DFT results

r2SCAN with HSE06's shift run on a-Zr0.5Hf0.25Y0.25Ox (remark: a learned potential made the glass) finished: calculated optical gap E_opt from Tauc extrapolation = 5.25 eV, n (λ = 633 nm) = 2.124
r2SCAN with HSE06's shift run on a-Si-Mg-O-N (cation ratio Si:Mg = 83:17, N/(N+O) = 0.06) (remark: a learned potential made the glass) finished: calculated optical gap E_opt from Tauc extrapolation = 6.52 eV, n (λ = 633 nm) = 1.538